formula  case  functional  remark  I 3d5/2 binding energy shift relative to I bonded to Si in gas-phase SiI4 [eV]  ΔBE_initial(I 3d5/2) vs. I bonded to Si in SiI4(g) [eV]  core-hole screening part of the I 3d5/2 CLS relative to I bonded to Si in an isolated SiI4 molecule [eV]
unpassivated germanium (100) in the p(2×2) tilted-dimer structure  I atom (bonded to Ge of the surface; one of 2 alike) of reacted SiI4 (split into I2Si (on Ge) and 2 × I (on Ge)), surface concentration Γ = 0.78 nm⁻²  r2SCAN ΔSCF on r2SCAN+rVV10 geometries  not checked against measurements; other products may be lower  -2.62  -0.75  -1.87